DFT results

## the reaction CH3I* → CH3* + I* on Si-terminated TiSi(210) (axes b < c < a)
optB88-vdW//rev-vdW-DF2 results
remark: not checked against measurements
energy change of the surface reaction, each species adsorbed on its own: -0.87 eV

## the gas-phase dissociation Hf(NH2)(NMe2)3 → Hf(NH2)(NMe2)2 + NMe2
ωB97M-V//ωB97X-D3(BJ) results
remark: not checked against measurements
BDE at 0 K: 4.11 eV

## amorphous InGaZnO4 of low density (4.75 g/cm³), O atom (bonded to 2 In and 2 Ga; 3.35 Å from the defect) at an O vacancy (charge 0; the missing O was bonded to 1 In, 1 Ga and 1 Zn; nearest metals In at 1.7 Å, Ga at 1.7 Å, Zn at 2.4 Å, Ga at 3.0 Å and Zn at 3.7 Å)
r²SCAN results
remark: not checked against measurements; a learned potential made the glass; with the core hole its sign may differ
initial-state O 1s core-level binding energy shift relative to the O average in the defect-free film: 0.15 eV
change in the atom's initial-state O 1s binding energy on introducing the defect: -0.20 eV

## a-SiO2 with an OH site density of 4.1 sites/nm², reaction O-H* + Al(iBu)3 → O-Al(iBu)2* + isobutane (Al(iBu)3 = triisobutylaluminium), 1.45 nm² surface unit cell, gas-phase pressure of 10 Pa
transition-state theory on optB88-vdW//r²SCAN+rVV10 results
remark: r2SCAN+rVV10 missed its lab check on sticking probabilities; one patch of a glass that a learned potential made; the adsorbed and transition states count from slightly different forms of the surface; the reference surface relaxed to a lower form; the slab has a lower form
base-10 logarithm of the per-site net rate in s⁻¹ at 150 °C, assuming no competing reactions: 4.3
base-10 logarithm of the per-site net rate in s⁻¹ at 250 °C, assuming no competing reactions: 4.2
base-10 logarithm of the per-site net rate in s⁻¹ at 350 °C, assuming no competing reactions: 4.2
base-10 logarithm of the per-site net rate in s⁻¹ at 450 °C, assuming no competing reactions: 4.1

## zircon-type HfO4Si, silicon on the hafnium site next to the hydrogen interstitial, charge +1, C1 symmetry, local vibrational mode: the 2nd highest of 3, a bend or wag of H across its bond to O
r²SCAN results
KE(defect H)/KE(mode): 0.90
normalized kinetic energy distribution (KED) weight in the mode for a neighboring O atom 1.00 Å away from the defect's H: 0.05
angle of the mode eigenvector to the crystallographic c axis at the defect's hydrogen atom: 37 deg

## amorphous Ga-Zn oxide (Ga:Zn = 1:1), Ga atom (bonded to 4 O at 1.83 to 1.86 Å), defect-free, quenched sample 1
r²SCAN results
remark: such values missed their lab check; a learned potential made the glass
⁷¹Ga quadrupolar coupling constant C_Q: 10.8 MHz
electric field gradient asymmetry parameter: 0.71

## third transition state in the aqueous cleavage of the Si-C bond of SiF3-CH3 (a cluster model of a low-k organosilicate) by HF2⁻, 2 further explicit waters, etchant at 1 mol/L, associative path; at this point: Si-C breaks and H transfer
B3LYP-D4/C-PCM results
Si–C distance to the leaving group: 2.191 Å
imag. freq. (abs. value): 1275 cm^-1

## amorphous Al2SiO5 network, reaction Si-O + NH3 → Si-NH2 + H-O of one molecule with one Si-O bond, in the product state for a representative 1.61 Å Si–O bond, attacked Si coordinated by 4 O, leaving O by 1 Si and 1 Al at 150° to the bond
r²SCAN+rVV10 results
remark: a learned potential made the glass; other bonds change too; the attacked bond doesn't fully break
Si(attacked)–O(leaving) distance: 1.82 Å
distance between the attacked Si and the N of the molecule: 1.92 Å
N(molecule)–H(transferred) distance: 3.27 Å
distance d(O–H) between the leaving and transferred atoms: 1.00 Å

## isolated Zr⁰–Xe⁰ atom pair, minimum-energy electronic state among those found
scalar-relativistic r²SCAN results
splitting between the two lowest-energy electron configurations found (R = 1.3 Å): 0.15 eV
splitting between the two lowest-energy electron configurations found (R = 1.4 Å): 0.14 eV
splitting between the two lowest-energy electron configurations found (R = 1.5 Å): 0.32 eV
splitting between the two lowest-energy electron configurations found (R = 1.6 Å): 0.33 eV
splitting between the two lowest-energy electron configurations found (R = 1.8 Å): 0.08 eV
splitting between the two lowest-energy electron configurations found (R = 2 Å): 0.11 eV

## V_O with 2 added H near the a-HfO2/a-InGaZnO4 interface, 2.4 Å deep in a-InGaZnO4, measured from interface 1
HISS results
remark: one site in one model; one charge is only metastable; the glass itself may hold the carrier; includes a wider rearrangement of the stack; the same calculation in HSE06 missed its lab check
trap energy ET − EV for the +2/+1 transition, with respect to the a-InGaZnO4 valence band: 3.87 eV
trap energy ET − EV for the +2/0 transition, with respect to the a-InGaZnO4 valence band: 3.83 eV
trap energy ET − EV for the +1/0 transition, with respect to the a-InGaZnO4 valence band: 3.78 eV

## a-HfO2 with an OH site density of 6.7 sites/nm², reaction O-H* + HfCp2Me2 → O-Hf(C5H5)2Me* + CH4 (HfCp2Me2 = bis(cyclopentadienyl)dimethylhafnium) at a full inhibitor layer of trimethoxy(propyl)silane (bound by Si(nPr)(OMe)3 + H* → SiC5H13O2* + CH4O; 2.5 per nm²), in-plane cell area 1.19 nm²
rev-vdW-DF2//r²SCAN+rVV10 results
remark: not checked against measurements; from a constrained structure, not a true saddle; one patch of a glass that a learned potential made
transition-state level, with the zero of energy at the separated reactants: 3.35 eV
activation energy Ea referenced to the adsorbed state: 3.96 eV
ΔETS, inhibited minus uninhibited surface, each at its best site: 3.63 eV

## gaseous InF(NH2)2, name: diamidofluoroindium
r²SCAN-D4//ωB97X-D3(BJ) results
remark: not checked against measurements
first vertical ionization energy: 9.26 eV
adiabatic ionisation energy: 8.83 eV
adiabatic electron affinity: 1.12 eV
anion VDE: 2.02 eV

## amorphous ZrSiO4 network, reaction Si-O + H2O → Si-OH + H-O of one molecule with one Si-O bond, at a 1.64 Å scissile bond chosen as representative, where the attacked silicon has 4 O ligands and the leaving oxygen binds 1 Si and 2 Zr at 113° and 132° to the bond
transition-state theory on r²SCAN+rVV10 results
remark: not checked against measurements; a learned potential made the glass; other bonds change too; the highest of 3 saddles; the H passes by way of another atom; includes the molecule's move from another atom, where it may react more easily; a higher saddle may lie on the way; no tunnelling or back reaction
log₁₀(k0/s⁻¹) at 25 °C, with the zero-point term absorbed into the prefactor k0: 14.1
log₁₀(k0/s⁻¹) at 400 °C, with the zero-point term absorbed into the prefactor k0: 13.4
log₁₀(k0/s⁻¹) at 900 °C, with the zero-point term absorbed into the prefactor k0: 13.2

## the gas-phase dissociation CuCl(PF3) → Cu(PF3) + Cl
ωB97M-V//ωB97X-D3(BJ) results
remark: not checked against measurements
BDE at 0 K: 4.99 eV

## gas-phase dissociation ReO2(OMe)⁻ → ReO2⁻ + OCH3
ωB97M-V//ωB97X-D3(BJ) results
remark: not checked against measurements
reaction energy for dissociation at 0 K: 3.92 eV

## antiphase boundary on (0 1 1) with displacement vector 1/2[1 0 0] in fluorite CoSi2
r²SCAN + Landauer transport results
remark: this method missed its lab check on pure metals' clean boundaries
specific resistance: 1.28 fΩ m²
⟨R⟩, average electron reflection probability: 50.5 %
Landauer G/A: 0.3953 ×10¹⁵ S/m²

## α-Al2O3, nitrogen interstitial, charge +1, spin 1, about C1 symmetry, nucleus: N with 1 O at 1.26 Å and 2 Al at 1.90 to 2.15 Å, part of the defect and with the most spin
r²SCAN on HSE06 geometries results
remark: a lower, rearranged state exists; the ground state is unsure
¹⁴N nuclear quadrupole coupling constant: 2.70 MHz
N↑ − N↓ in the atom's Voronoi cell: 1.114 electrons

## isolated Pd⁰–Hg⁰ atom pair, lowest state identified, spin-unrestricted SCF
scalar-relativistic r²SCAN results
mean-square total spin ⟨S²⟩ at a distance of 0.4 Å: 2.01
mean-square total spin ⟨S²⟩ at a distance of 0.45 Å: 2.00
mean-square total spin ⟨S²⟩ at a distance of 0.5 Å: 1.00
mean-square total spin ⟨S²⟩ at a distance of 0.6 Å: 0.00
mean-square total spin ⟨S²⟩ at a distance of 0.7 Å: 0.00
mean-square total spin ⟨S²⟩ at a distance of 0.8 Å: 0.00

## pristine Ru(0001), Zn atom (in C2H5Zn; bonded to C, and to 3 Ru of the surface) of the adsorbed product of the step ZnEt2 → ZnEt* + Et*, surface concentration Γ = 0.99 nm⁻²
r²SCAN+rVV10 results
remark: the product may have lower forms
Zn–C bond length: 1.96 Å
distance from Zn to the nearest surface Ru atom: 2.63 Å
length of the longest bond from zinc to surface ruthenium: 2.69 Å
height relative to the topmost heavy atom of the surface before adsorption: 2.1 Å

## 4-layer-thick MoS2 nanosheet with an AbA BcB CaC AcA stacking pattern, stacking order: bottom → top, anions: uppercase
optB86b-vdW results
remark: not checked against measurements
energy of the valence band top measured from the vacuum level above: -5.555 eV
conduction band minimum relative to the top vacuum level: -4.544 eV

## gas-phase reaction W(OEt)6 + NH3 → W(NH2)(OEt)5 + EtOH
transition-state theory on r²SCAN-D4//PBE0-D3(BJ) results
remark: not checked against measurements; the barrier from the reactants' complex may be much higher
log10 k_eff (s⁻¹) per molecule at 100 Pa co-reactant pressure and 200 °C: -9.9
log10 k_eff (s⁻¹) per molecule at 100 Pa co-reactant pressure and 300 °C: -7.9
log10 k_eff (s⁻¹) per molecule at 100 Pa co-reactant pressure and 400 °C: -6.4

## hydroxylated m-ZrO2(-111), bridging OH coverage 4.5 nm⁻², MoCl5 adsorbed, in-plane cell area 1.33 nm²
HSE06-D3(BJ)//r²SCAN+rVV10 results
remark: not checked against measurements; includes a rearrangement of the surface
energy change on adsorption of the intact molecule (negative if bound): -3.80 eV

## anatase phase of TiO2, film with -1% equibiaxial strain in the (112) plane, C2/c symmetry, undistorted anatase axes ordered a ≤ b
PBEsol results
remark: the same calculation in r2SCAN+rVV10 missed its lab check; r2SCAN+rVV10 missed a lab check of how strain shifts anatase's soft mode
soft-mode frequency ωs in the a direction: 225 cm^-1
soft-mode frequency along the b axis: 225 cm^-1
soft-mode wavenumber along c: 332 cm^-1
soft-mode fraction of the ionic dielectric tensor component ε_ion,aa: 0.43
soft-mode share of the b-axis lattice permittivity: 0.43
relative contribution of the soft mode to the lattice dielectric constant along c: 0.99

## gas-phase reaction Si(iPr)Cl3 → SiHCl3 + propene
ωB97M(2)//PBE0-D3(BJ) results
remark: not checked against measurements
one-step activation enthalpy at 298 K: 350.2 kJ mol⁻¹

## reaction of the OH⁻ anion with GeH(SiH3)F–SiH3 (model compound for SiGe) that cleaves the Ge–Si linkage in water, 3 additional explicit H₂O, etchant at 1 mol L⁻¹, associative reaction path
ωB97M-V/SMD//B3LYP-D4 results
remark: this method missed its lab check; rough, as its top isn't a saddle; a lower path may exist; ωB97M-V's barriers for Ge and SiGe are far above those from measured etch rates
Gibbs energy of activation at 25 °C taken as the largest increase from the reactants or any preceding minimum: 153.4 kJ mol⁻¹
log₁₀(k_TST/s⁻¹) per bond (25 °C, [etchant] = 1 M): -14.1
log10 k_Eyring (second order, per bond, k in L mol⁻¹ s⁻¹, dilute limit, 25 °C): -12.2

## NiSi2 (Fm-3m, #225), randomly placed P atoms on Si sites, 2.9 defects per 100 lattice sites, i.e. 4% of the Si sublattice
PBEsol results
shortest P–P distance: 2.82 Å
closest P···Ni contact: 2.31 Å
closest P···Si contact: 2.65 Å
shortest Ni–Ni distance: 3.77 Å
closest Ni···Si contact: 2.31 Å
shortest Si–Si distance: 2.64 Å

## beryllium interstitial in amorphous W2N, initially placed in the largest voids and relaxed, averaged over sites
RPBE on r²SCAN geometries results
remark: the same calculation in r2SCAN missed its lab check; a learned potential made the glass; the glass settled further at some sites; single hops understate the barrier to diffusion
migration barrier of the lowest-energy single hop, relative to its starting site: 0.78 eV
E_sol at the saddle point of the easiest hop, referenced to bulk Be: 0.48 eV

## the gas-phase reaction Al(MeCp)(CH3)2 → Al(CH3)2 + MeCp
RPBE//PBE0-D3(BJ) results
remark: not checked against measurements
enthalpy of reaction at 298 K: 257.3 kJ mol⁻¹

## insertion Ta(CH3)3Cl2(g) + SiH2(g) → Ta(SiH2CH3)(CH3)2Cl2(g)
transition-state theory with Eckart tunneling on r²SCAN-D4//ωB97X-D3(BJ) results
remark: the same calculation in ωB97M-V missed its lab check on rates; a lower saddle may exist; may be far slower at low pressure
log₁₀ of the second-order rate constant (cm³ molecule⁻¹ s⁻¹) in the infinite-pressure limit at 100 °C: -15.4
log₁₀ of the second-order rate constant (cm³ molecule⁻¹ s⁻¹) in the infinite-pressure limit at 200 °C: -14.9
log₁₀ of the second-order rate constant (cm³ molecule⁻¹ s⁻¹) in the infinite-pressure limit at 300 °C: -14.6
log₁₀ of the second-order rate constant (cm³ molecule⁻¹ s⁻¹) in the infinite-pressure limit at 400 °C: -14.3

## free-standing ZrO2 slab (parent phase: polar orthorhombic Pca21, orientation: (001), cation layers: 6), polar axis along c, 1×2 supercell (53 Å²) with 2 OH⁻ adsorbed on the positive surface and 2 H⁺ on the negative, 1 Ge substituting for Zr in the positive surface's outermost cation layer
r²SCAN on r²SCAN+rVV10 geometries results
remark: the same calculation in r2SCAN+rVV10 missed its lab check
segregation energy from the film's middle (negative if favorable): -1.097 eV per Ge

## Al/Ni-terminated NiAl(110) with adsorbed CH2CHNH
optB88-vdW//rev-vdW-DF2 results
remark: the same calculation in rev-vdW-DF2 missed its lab check
formation energy w.r.t. CH4(g) + NH3(g) + H2(g): 2.07 eV

## H-covered Si(001)-2×1 with rebonded SB steps, reaction BH3(g) + H* → BH2* + H2(g) (exchange with a surface group; the two bonds swap partners) at a surface Si atom that is rebonded to a step, in-plane supercell area 4.73 nm²
r²SCAN+rVV10 results
remark: not checked against measurements
adsorption energy of the reactant before it reacts (negative values mean binding): -0.84 eV